## amorphous InGaZnO4, Zn atom (neighbours O at 1.94, 1.97 and 2.06 Å; nearest metal Zn at 3.19 Å; 1.72 Å from the defect) at an O vacancy (charge +2; the missing O was bonded to 3 In and 1 Zn; nearest metals Zn at 1.7 Å, In at 2.2 Å, In at 2.3 Å, Ga at 3.1 Å and Ga at 3.3 Å)
DFT (r2SCAN) results
remark: such values missed their lab check; a learned potential made the glass; includes a lasting rearrangement of the glass
nuclear quadrupole coupling constant C_Q of ⁶⁷Zn: 40.0 MHz
EFG asymmetry parameter η: 0.57